Computed values

formula & symmetry & system & theory & remark & cell spin magnetic moment [μ_B] & maximum local spin moment [μ_B] \\
\hline
WMnCu$_6$Se$_8$ & P$\bar{4}$m2, tetragonal & neutral selenium antisite on the copper site (site 2 of 3), supercell of 32 atoms & vdW-DF2 & - & 6.999 & 3.307 \\
LiK$_2$Sb & Cmcm, orthorhombic & zinc substitutional on lithium, on 1 of 8 sublattice sites & HISS & doubtful & 0.500 & 0.042 \\
Ta$_2$LuYO$_8$ & C2, monoclinic & fluorine substitutional on oxygen (site 4 of 4), 12.5% F doping & DFT (r2SCAN) & - & 1 & 0.569 \\
KBO$_2$ & R$\bar{3}$c, rhombohedral & germanium substitutional on boron, on 1 of 12 sublattice sites & DFT-PBEsol & - & 1 & 0.176 \\
hexagonal thorium thallium fluoride ThTl2F6 & #189 & neutral Tl(i), 27-atom supercell & DFT-PBEsol & doubtful: the k-mesh, or the interpolation on it, may be too coarse & 0.182 & 0.021 \\
orthorhombic perovskite YLaO$_3$ & - & lead substitutional on yttrium, on 1 of 8 sublattice sites & TM & - & 0.925 & 0.251 \\
LaHCl$_2$ & R3m, rhombohedral & neutral interstitial lanthanum, supercell of 28 atoms & rVV10 & - & 3 & 0.430 \\
Co$_3$Fe$_2$Ge & P$\bar{3}$m1, trigonal & neutral cobalt antisite on the iron site, supercell of 36 atoms & r2SCAN+rVV10 & - & 62.98 & 3.129 \\
CoAuF$_6$ & - & neutral fluorine vacancy (site 2 of 3) in a sheet, supercell of 32 atoms & DFT (r2SCAN) & - & 15 & 2.998 \\
Ni$_5$Ba$_6$O$_{15}$ & R32, rhombohedral & arsenic substitutional on nickel (site 2 of 3), on 1 of 5 sublattice sites & r2SCAN+rVV10 & - & 3 & 1.608 \\
palmierite-type Ba$_3$P$_2$O$_8$ & - & silicon substitutional on phosphorus, on 1 of 8 sublattice sites & r2SCAN+D4 & - & 1 & 0.298 \\
VNbO$_5$ & Pnma, orthorhombic & germanium substitutional on oxygen (site 3 of 4), on 1 of 20 sublattice sites & PBEsol+U & doubtful: the moment doesn't fit the electron count, so bands are partly filled on this k-mesh & 3.629 & 1.825 \\
Cr$_2$ZnBaO$_8$ & R$\bar{3}$, rhombohedral & neutral chromium vacancy, supercell of 36 atoms & DFT (r2SCAN) & - & 6 & 1.448 \\
VInO$_4$-I & - & cadmium substitutional on indium (site 1 of 2), on 1 of 4 sublattice sites & AM05 & - & 1 & 0.314 \\
Sr$_4$N$_2$HBr & R$\bar{3}$m, rhombohedral & neutral hydrogen vacancy, supercell of 32 atoms & MGGAC & - & 1.008 & 0.017 \\
monoclinic ordered In0.5Ga0.25Al0.25P & Pc & neutral Al-site vacancy (VAl), 32-atom supercell & mTASK & doubtful: a label or description may not fit the structure that was computed & 1 & 0.144 \\